Simulation summary

At the DFT (PBEsol) level, tetragonal NbSiAs [P4/nmm] shows a c-axis resistivity scaling figure of merit (ρ0λ) of 63.60 10⁻¹⁶ Ω m². At the DFT (PBEsol) level, rutile iridium(IV) oxide shows a c-axis resistivity scaling figure of merit (ρ0λ) of 15.62 10⁻¹⁶ Ω m². According to r2SCAN meta-GGA, CdCuSi [P63/mmc] has a c-axis resistivity scaling figure of merit (ρ0λ) of 6.297 10⁻¹⁶ Ω m². According to optB86b-vdW, CuIr [P4/mmm] has a c-axis resistivity scaling figure of merit (ρ0λ) of 5.665 10⁻¹⁶ Ω m², a νH of 0.360, an isotropic aggregate VP of 4.592 km s⁻¹, a transverse elastic wave velocity in the polycrystal of 2.150 km s⁻¹ and an elastic Debye temperature θD of 304.6 K. According to DFT (PBE), hexagonal titanium diboride (under 4.5 GPa) has a c-axis resistivity scaling figure of merit (ρ0λ) of 28.49 10⁻¹⁶ Ω m². At the optB88-vdW level, hexagonal beryllium [P6₃/mmc] (-2.4% uniaxial deformation along [0001]) shows a c-axis resistivity scaling figure of merit (ρ0λ) of 22.00 10⁻¹⁶ Ω m² and a uniaxial normal stress (compression negative) of -8.584 GPa. At the r2SCAN meta-GGA level, trigonal Ni₂Ga₃ [P-3m1] (biaxially strained by +2% in the (0001) plane) shows a c-axis resistivity scaling figure of merit (ρ0λ) of 18.93 10⁻¹⁶ Ω m² and an average in-plane stress (σxx + σyy)/2 (tensile > 0) of 5.160 GPa. At the r2SCAN meta-GGA level, rhombohedral W₃Ta₂ [R-3m] shows a c-axis resistivity scaling figure of merit (ρ0λ) of 13.16 10⁻¹⁶ Ω m². At the r²SCAN+D3(BJ) level, Al3N2Sb [P3m1] shows a c-axis resistivity scaling figure of merit (ρ0λ) of 171.4 10⁻¹⁶ Ω m². According to PW91, hcp elemental magnesium has a c-axis resistivity scaling figure of merit (ρ0λ) of 8.830 10⁻¹⁶ Ω m². At the r2SCAN meta-GGA level, rutile-type osmium(IV) oxide (biaxially strained by +3% in the (001) plane) shows a c-axis resistivity scaling figure of merit (ρ0λ) of 16.95 10⁻¹⁶ Ω m², a strain energy per atom of 26.89 meV/atom and an average in-plane stress (σxx + σyy)/2 (tensile > 0) of 13.07 GPa. According to DFT (PBEsol), hexagonal Ti₂Ga [P6₃/mmc] (biaxially strained by -3% in the (0001) plane) has a c-axis resistivity scaling figure of merit (ρ0λ) of 7.927 10⁻¹⁶ Ω m², a strain energy per atom of 28.52 meV/atom and an average in-plane stress (σxx + σyy)/2 (tensile > 0) of -10.64 GPa. At the DFT (PBEsol) level, hcp yttrium [P6₃/mmc] shows a c-axis resistivity scaling figure of merit (ρ0λ) of 6.181 10⁻¹⁶ Ω m². At the DFT (PBEsol) level, rutile rhodium(IV) oxide (cell parameters taken from IrO₂) shows a c-axis resistivity scaling figure of merit (ρ0λ) of 11.78 10⁻¹⁶ Ω m². At the DFT (PBEsol) level, hexagonal cobalt monotelluride [P6₃/mmc] shows a c-axis resistivity scaling figure of merit (ρ0λ) of 9.188 10⁻¹⁶ Ω m². According to r2SCAN meta-GGA, Nb2TaCN2 [P3m1] has a c-axis resistivity scaling figure of merit (ρ0λ) of 58.75 10⁻¹⁶ Ω m².